compound	symmetry	system	functional	result
tetragonal PdTeI(001) slab	#131	8.4 Å thick film	rMS-RPBEl	work function 4.46 eV
La2AgBi	P4/mmm	neutral Ag-on-Bi antisite, 32-atom cell	r2SCAN meta-GGA	density of states within about 0.4 eV of the Fermi level 0.906 states/eV per atom
2H-NbSe2	P63/mmc	Cr substituting for Nb, 1 in 8	r2SCAN+rVV10	lattice constant a 3.455 Å; lattice constant c 12.99 Å; mean distance from the doped site to its 6 nearest neighbours 2.555 Å; change in volume per atom -0.462 %
cubic ZrMoZn₄	#216	neutral antisite zirconium on the zinc sublattice, 24 atoms per supercell, pure elements as reference	r2SCAN+SOC	defect formation energy 1.43 eV
RuInO₄	-	slab model of the (001) surface, thickness t ≈ 8 Å (ordered-cell indices), Se substitution at the outermost O sites	HSE06 hybrid DFT	calculated band gap 0.00 eV
hexagonal Zr₃Ti₃Sn₂Si	#189	substitutional manganese impurity at the zirconium site, 1 out of 9	r2SCAN meta-GGA	lattice constant a 7.286 Å; lattice constant c 3.855 Å; mean distance from the doped site to its 11 nearest neighbours 3.060 Å; change in volume per atom -0.822 %
orthorhombic V₂ZrCrN₄	#47	-	PET-OMat-S (machine-learned potential)	energy of formation -1.01 eV per atom
Ti3Ru	Immm	(100) surface, 9.2 Å film	HSE06 hybrid DFT	density of states within about 0.2 eV of the Fermi level 0.812 states/eV per atom